{"formula": "gas-phase dissociation Mg(NEt2)(OH) → Mg(OH) + NEt2", "xc": "ωB97M-V//ωB97X-D3(BJ)", "remark": "not checked against measurements", "bond dissociation energy at 0 K [eV]": 3.04}
{"formula": "SiBr3 adsorbed on the Si-terminated HfSi(210) surface (b < c < a)", "xc": "rev-vdW-DF2", "nearest surface Hf distance from adsorbate Si [Å]": 2.62, "nearest surface Hf distance from adsorbate Br [Å]": 2.75, "length of the longest Br-Si bond within the adsorbed species [Å]": 2.50}
{"formula": "reaction MoO2(acac)2(g) + CH3CH2OH(g) → Mo(s) + 5 CH2CHOH(g) + 2 CO(g)", "case": "acac: acetylacetonate", "xc": "CCSD(T) with measured sublimation enthalpies", "ΔHr at 298 K [eV]": 6.21}
{"formula": "native oxide of molybdenum, modeled as amorphous MoO3 with 4.1 OH per nm²", "case": "(ethylcyclopentadienyl)(pyrrolyl)ruthenium adsorbed, 1.46 nm² supercell", "xc": "transition-state theory on r2SCAN+rVV10", "remark": "not checked against measurements; one patch of a glass that a learned potential made", "activation energy of non-dissociative desorption at 250 °C (Arrhenius) [eV]": 1.33, "base-10 logarithm of the Arrhenius A factor for non-dissociative desorption in s⁻¹ at 250 °C": 18.2, "log10 of the molecular desorption rate constant in s⁻¹ at 150 °C": 2.3, "log10 of the molecular desorption rate constant in s⁻¹ at 250 °C": 5.4, "log10 of the molecular desorption rate constant in s⁻¹ at 350 °C": 7.4, "log10 of the molecular desorption rate constant in s⁻¹ at 450 °C": 8.9}
{"formula": "bare monoclinic HfO2(-111)", "case": "one impact of a neutral 50 eV Ar atom, incident along the normal, aimed at a point 0.1 Å from the middle of the widest gap between the top atoms, on a line that passes 0.30 Å from O 2.0 Å below the top and 1.78 Å from Hf 1.5 Å below the top, slab at 0 K, depths below the host's highest atom, negative above it", "xc": "r2SCAN molecular dynamics", "remark": "one trajectory, not a mean", "projectile depth after 0.8 fs [Å]": -2.57, "projectile depth after 5 fs [Å]": -1.92, "projectile depth after 9.2 fs [Å]": -1.27, "projectile depth after 13.4 fs [Å]": -0.62, "projectile depth after 17.7 fs [Å]": 0.03, "projectile depth after 22.5 fs [Å]": 0.66}
{"formula": "Cl-covered Au(111) (0.9 Cl atoms per nm² on the terrace)", "case": "etch step *AuCl + *Cl → AuCl2(g) (the Au is an adatom, and takes Cl from the terrace), 1.16 nm² surface cell", "xc": "r2SCAN+rVV10", "remark": "not checked against measurements; the saddle may be that of another motion", "Ea [eV]": 0.16, "reverse barrier height referenced to the adsorbed products [eV]": 0.59}
{"formula": "fluorine interstitial (F_i) in amorphous In-Zn oxide with In:Zn = 2:1", "case": "site where it relaxes to a fluoride ion in charge state -1, F coordinated to two In atoms at 2.08 and 2.10 Å, EF at the CBM, relative to ½F2", "xc": "r2SCAN", "remark": "a learned potential made the glass; not checked against measurements; one site in one model", "defect formation energy E^f[X^q] for q = -1 [eV]": -2.68}
{"formula": "dried amorphous SiO2, with strained, exposed Si and 1.4 free OH per nm²", "case": "C atom (bonded to 3 C and Hf; one of 2 alike) of intact adsorbed Hf(MeCp)2Me(OMe), coverage 0.69 per nm²", "xc": "r2SCAN+rVV10", "remark": "one small patch, and a learned potential made the glass; the surface is metastable, as it has a lower form", "shortest C–C bond [Å]": 1.41, "largest bond length d(C–C) [Å]": 1.49, "d_C-Hf [Å]": 2.58, "height h above the top non-H atom of the adsorbate-free slab [Å]": -1.0}
{"formula": "h-Al2Ti", "case": "r2SCAN cell and atomic positions, with b > c > a", "xc": "r2SCAN", "mean Fermi velocity vF [×10⁵ m/s]": 4.96}
{"formula": "isolated W adatom on the bare GaN(10-10) surface", "case": "no chemical reaction with the support", "xc": "r2SCAN+rVV10", "remark": "this method missed its lab check", "E_bind vs. free atom (> 0 if bound) [eV]": 4.20}
{"formula": "amorphous InGaZnO_x (In/Ga/Zn molar ratio 2/2/1)", "case": "O atom (bonded to 2 Ga; to 2 Ga and 1 Zn without the defect; 1.34 Å from the defect) at interstitial H (charge -1; as a hydroxyl; nearest metals Zn at 2.3 Å, Ga at 2.4 Å, Ga at 2.4 Å, In at 2.8 Å and In at 2.9 Å)", "xc": "HSE06 on r2SCAN geometries", "remark": "such values missed their lab check; a learned potential made the glass; it may ionize in a larger cell; metals trap two of the electrons, and in HSE06 such forms are almost never as stable as charge +1", "oxygen-17 quadrupolar coupling C_Q [MHz]": -6.34}
{"formula": "diamond cubic Si", "sg": "Fd-3m, no. 227", "case": "H(i), charge 0, spin 1/2, about D3d symmetry, nucleus: Si with 4 Si at 2.35 to 2.36 Å, 4.46 Å from the atom with the most spin, mean of 6 alike", "xc": "PBEsol on HSE06 geometries", "remark": "this charge is never the stable one; probably depends on the cell's size", "Voronoi atomic spin population ρ [electrons]": 0.004}
{"formula": "bare a-InGaZnO4 surface", "case": "C atom (bonded to 3 H and C; C-C 1.52 Å) of intact adsorbed AlMe2(OiPr), surface coverage 0.86 nm⁻²", "xc": "r2SCAN ΔSCF on r2SCAN+rVV10 geometries", "remark": "its lab check passed, but had no case like this; one small patch, and a learned potential made the glass", "C 1s core-level binding energy (CLBE, from the surface's pre-adsorption vacuum level, aligned to one measured peak) [eV]": 290.02}
{"formula": "two-atom system of uncharged Cu and Cd in free space", "case": "lowest state found, impact parameter b = 0, vs. Ecm", "xc": "scalar-relativistic ωB97M-V", "remark": "not checked against measurements", "closest-approach distance at 1000 eV [Å]": 0.618, "closest-approach distance at 3000 eV [Å]": 0.4468}
{"formula": "tetragonal SnO2 (P42/mnm) with 4.17% of the Sn atoms replaced by Nb (1.1×10²¹ cm⁻³)", "case": "neutral dopants arranged periodically, fixed undoped r2SCAN cell, without spin-orbit interaction", "xc": "LAK on r2SCAN geometries", "remark": "not checked against measurements; dopant states pin the Fermi level, so the carrier count is an estimate", "mean energy of the minority-spin Nb d level in the conduction band (above the valence band edge) [eV]": 4.69, "bottom of the minority-spin Nb d level in the conduction band (above the valence band edge) [eV]": 4.33, "top of the minority-spin Nb d level in the conduction band (above the valence band edge) [eV]": 5.01, "minority-spin Nb d-level occupancy in the CB [%]": 0.0, "share on Nb of the minority-spin Nb d level in the conduction band [%]": 63}
{"formula": "amorphous TiO2 with 4.1 OH/nm²", "case": "reaction O-[C3H9Si]* + HfCl4 → O-HfCl3* + [C3H9Si]Cl at a full inhibitor layer of (dimethylamino)trimethylsilane (bound by SiMe3(NMe2) + H* → SiC3H9* + C2H7N; 3.4 per nm²), 1.46 nm² supercell", "xc": "r2SCAN+rVV10", "remark": "one patch of a glass that a learned potential made", "q_Bader of the reacting O atom at the transition state [e]": -1.31, "q_Bader of the reacting Si atom at the transition state [e]": 2.89, "q_Bader of the reacting Hf atom at the transition state [e]": 2.55, "q_Bader of the reacting Cl atom at the transition state [e]": -0.69}
{"formula": "one Zn atom on a free-standing trigonal-prismatic (1H) WS2 monolayer lacking one S atom in the upper face and the S atom directly beneath it", "xc": "RPBE on r2SCAN+rVV10 geometries", "remark": "not checked against measurements", "through-plane migration barrier across the sheet from the landing site [eV]": 4.39}
{"formula": "the fcc Cu(111) / 3 S atoms per nm² / fcc Cu(111) junction", "case": "listed from the bottom up, close-packed rows parallel, the two leads twinned", "xc": "PBEsol + Landauer transport", "remark": "the same calculation in r2SCAN missed its lab check on sharp joins of pure metals; an idealized interface", "specific resistance [fΩ m²]": 0.358, "average electron reflection coefficient [%]": 28.5, "area-normalized Landauer conductance [×10¹⁵ S/m²]": 0.7967}
{"formula": "reaction Ru(chd)(CO)3* → Ru(cyclo[CH2CHCHCHCHCH])(CO)3* + H* on Ru(10-15)", "case": "chd: 1,3-cyclohexadiene", "xc": "harmonic transition-state theory on r2SCAN+rVV10//rev-vdW-DF2", "remark": "the same calculation in rev-vdW-DF2 missed its lab check on barriers; the barrier may be far too high, as the path may not begin at the reactant's lowest pose; it probably has a faster way to split", "base-10 logarithm of the forward reaction rate constant in s⁻¹ at 200 °C": 7.2, "base-10 logarithm of the forward reaction rate constant in s⁻¹ at 300 °C": 8.3, "base-10 logarithm of the forward reaction rate constant in s⁻¹ at 400 °C": 9.2, "log10 of the backward rate constant in site⁻¹ s⁻¹ at 300 °C and unit coverages": -6.1, "log10 of the fraction of gas-phase collisions with the surface that lead to reaction at 300 °C": 0.0}
{"formula": "the gas-phase dissociative electron attachment e⁻ + GaMe(NH2)2 → Ga(NH2)2 + CH3⁻", "xc": "CCSD(T)//ωB97X-D3(BJ)", "remark": "not checked against measurements", "minimum energy thermochemically required for the reaction at 0 K [eV]": 3.34}
{"formula": "clean Ge(001)-(2×1)", "case": "reaction SiH2Cl2(g) → SiHCl2* + H* (dissociative adsorption; SiHCl2 goes to the Ge atom and H to the Si atom) at the two atoms of one dimer (bare Ge and bare Si), 2.56 nm² surface cell", "xc": "transition-state theory on HSE06-D3(BJ)//r2SCAN+rVV10", "remark": "r2SCAN+rVV10 missed its lab check on barriers", "log rate (base 10, s⁻¹ per free site) with the gas at 1 Torr as the initial state, at 300 °C": 2.2, "log rate (base 10, s⁻¹ per free site) with the gas at 1 Torr as the initial state, at 400 °C": 2.2, "log rate (base 10, s⁻¹ per free site) with the gas at 1 Torr as the initial state, at 500 °C": 2.1, "common logarithm of the rate constant in s⁻¹ for the adsorbed reactant to cross the barrier at 300 °C": 7.6, "common logarithm of the rate constant in s⁻¹ for the adsorbed reactant to cross the barrier at 400 °C": 8.3, "common logarithm of the rate constant in s⁻¹ for the adsorbed reactant to cross the barrier at 500 °C": 8.8}
{"formula": "RuAl", "sg": "Pm-3m, no. 221", "case": "unsupported nanowire of diameter 0.8 nm with its axis along [110], made, modeled as a periodic Al8Ru8 cell of 16 atoms", "xc": "r2SCAN", "remark": "magnetic here, unlike the bulk, perhaps spuriously", "N(EF) [states/(eV atom)]": 0.351}
{"formula": "metal-insulator-metal stack of amorphous HfO2 and amorphous SiO2 with TiN(001) electrodes (oxygen excess of 1.7 nm⁻²)", "case": "added Ti atom (bonded to 5 O at 1.92 to 2.14 Å and 1 N at 2.00 Å; 2.1 Å into the amorphous HfO2 from the electrode's outer plane) at Ti on Hf's site (2.1 Å into the amorphous HfO2 from the electrode's outer plane) in a stack", "xc": "PBEsol ΔSCF on r2SCAN geometries", "remark": "atoms' shifts narrowly missed their lab check; one small model of the interface; includes a wider rearrangement of the stack; a final state screened by an electron from the metal, up to 1 eV under the poorly screened one", "Ti 2p3/2 XPS peak position in binding energy (EF = 0, calibrated to one measured peak) [eV]": 456.32, "Ti 2p core-level shift relative to the mean binding energy inside the defect-free electrode [eV]": 0.75, "initial-state Ti 2p CLS vs. the mean electrode-interior line without the defect [eV]": 1.06, "Ti 2p CLS, final-state part (ref. electrode interior mean, no defect) [eV]": -0.31}
{"formula": "amorphous InGaZnO_x (In/Ga/Zn molar ratio 4/1/1)", "case": "Ga atom (bonded to 4 O; to 5 O without the defect; 2.95 Å from the defect) at an O vacancy holding one H (charge -1; as H on metal; the missing O was bonded to 1 In and 2 Ga; nearest metals Zn at 1.7 Å, In at 1.8 Å, In at 2.3 Å, In at 2.4 Å and Ga at 3.5 Å)", "xc": "r2SCAN", "remark": "not checked against measurements; a learned potential made the glass; metals trap two of the electrons, and in HSE06 such forms are almost never as stable as charge +1; without the cell's charged background, about 0.2 eV higher per unit of positive charge; with the core hole its sign may differ", "initial-state Ga 1s core-level binding energy shift relative to the Ga average in the defect-free film [eV]": 0.25, "Ga 1s binding energy shift without final-state effects, relative to the same atom in the absence of the defect [eV]": 0.13}